First-principles data

Compound & System & Functional & Remark & Result \\
\hline
amorphous indium-gallium oxide (1:5 In:Ga) & O atom (bonded to 2 Ga at 1.82 to 1.85 Å), quenched sample no. 5, free of defects & r²SCAN & such values missed their lab check; a learned potential made the glass & ¹⁷O QCC (C_Q) 5.65 MHz; EFG tensor asymmetry 0.47 \\
Ga$_{2}$O$_{3}$ in the amorphous phase & O atom (bonded to 3 Ga; 2.40 Å from the defect) at an O vacancy holding two H (charge 0; as two H on metals; the missing O was bonded to 3 Ga; nearest metals Ga at 1.6 Å, Ga at 2.0 Å, Ga at 2.1 Å, Ga at 3.0 Å and Ga at 3.6 Å) & r²SCAN & such values missed their lab check; a learned potential made the glass & ¹⁷O QCC (C_Q) 5.25 MHz; EFG tensor asymmetry 0.25 \\
amorphous gallium-zinc oxide (2:1 Ga:Zn) & O atom (bonded to 3 Ga and 1 Zn; to 2 Ga and 2 Zn without the defect; 2.16 Å from the defect) at an O vacancy (charge +2; the missing O was bonded to 2 Ga and 1 Zn; nearest metals Ga at 2.1 Å, Zn at 2.1 Å, Ga at 2.5 Å, Zn at 2.8 Å and Ga at 3.1 Å) & HSE06 on r2SCAN geometries & such values missed their lab check; a learned potential made the glass; includes a lasting rearrangement of the glass & ¹⁷O QCC (C_Q) 2.53 MHz \\
non-crystalline In–Ga–Zn oxide with [In]:[Ga]:[Zn] = 2:1:2 & O atom (bonded to 1 In and 3 Zn; 3.55 Å from the defect) at two interstitial H from a split H2 (charge 0; as one H on metal and a hydroxyl; the metals nearest to either H are Zn at 1.6 Å, In at 2.7 Å, In at 2.8 Å, Zn at 2.8 Å and In at 3.1 Å) & r²SCAN & such values missed their lab check; a learned potential made the glass & ¹⁷O QCC (C_Q) 3.09 MHz; EFG tensor asymmetry 0.47 \\